Computed values

## monoclinic FeTi₂S₂Se₂ (C2/m, No. 12)
PBE results
remark: doubtful: it includes the strain energy of another functional's geometry
formation energy: -1.0 eV per atom

## rhombohedral ZrTaCN (R3m, No. 160), +4.5% biaxial strain in the (0001) plane
revPBE results
density of states within about 0.4 eV of the Fermi energy: 0.336 states/eV per atom

## orthorhombic Sn₂GeSiO₈ (Cmmm, No. 65), Vac_O⁰ (next to 1 Ge, 1 Si and 1 Sn), relative to the pure elements, supercell of 24 atoms
MACE-MPA-0 (machine-learned potential) results
E_f: 3.6 eV

## Ti2AlN3 (P-1), neutral Al vacancy, 36-atom cell, from the pure elements
PBE results
E_f: 0.6 eV

## rhombohedral ScZnAlO₄ (R3m, No. 160), Vac_O⁰ (next to 1 Al and 3 Sc), biaxial ε∥ = -3%, (0001) plane in the ordered lattice's basis, cell size 28 atoms, μi at pure-element values
PBEsol results
E_f: 6.7 eV

## InGa5P6 (P1), neutral Ga vacancy (site 4 of 5), 24-atom cell, from the pure elements
PBE results
E_f: 4.0 eV

## (11-20)-oriented trigonal InGaAlSb₃ surface (P3m1, No. 156), film thickness 6.6 Å
PBE+D3(BJ) results
ionization potential: 4.6 eV

## Ga₆TeS₅, 2D slab
PBE+D3 results
theoretical band gap: 2.1 eV

## (11-20)-oriented rhombohedral HgZnS₂ surface (R3m, No. 160), film thickness 5.9 Å
MACE-MPA-0 (machine-learned potential) results
γ_surf: 0.3 J m⁻²

## hexagonal HfTiN₂ (P-6m2, No. 187), Nᵢ⁰, calculated in a cell of 36 atoms
PBEsol results
density of states within about 0.4 eV of the Fermi energy: 0.273 states/eV per atom

## orthorhombic SnSb (Pmna, No. 53)
PBEsol results
density of states within about 0.2 eV of the Fermi energy: 0.503 states/eV per atom

## (110)-oriented zinc-blende SiGe surface (F-43m, No. 216), slab thickness 7.9 Å, H-passivated
HSEsol results
ionization potential: 5.0 eV

## (010)-oriented monoclinic Sn₂Ge₃SeTe₄ surface (Cm, No. 8), film thickness 4.2 Å
PBE results
remark: doubtful: the k-mesh, or the interpolation on it, may be too coarse
ionization potential: 4.4 eV

## triclinic BeAgGaS₃ (P-1, No. 2)
LDA results
formation energy: -0.7 eV per atom

## rhombohedral LuTiB₂O₆ (R-3, No. 148)
SevenNet-l3i5 (machine-learned potential) results
formation energy: -2.9 eV per atom

## rhombohedral Ge₃Si₃N₈ (R3, No. 146)
HSE06 results
theoretical maximum gap around the Fermi energy: 4.523 eV
theoretical gap between the highest occupied and lowest unoccupied levels: 4.523 eV